Compound  Space group  Case  Method  Result
tetragonal Be2BPN4  I-42m  -  r²SCAN  heat of formation -1.14 eV per atom
tetragonal Zn4Ir6CsAs2  P4/mmm  -  r²SCAN  D_calc 12.31 g/cm3; ΔE vs. competing phases 107 meV/atom; atomization energy per atom 4.49 eV per atom; DOS at the Fermi level 0.56 per eV per atom
FeSb8(BF4)7F36  Pm  (001) surface  r2SCAN+rVV10  surface energy per unit area 0.18 J m-2
tetragonal Sn2Bi2O7  P41212  -  r²SCAN  D_calc 8.37 g/cm3; atomization energy per atom 4.44 eV per atom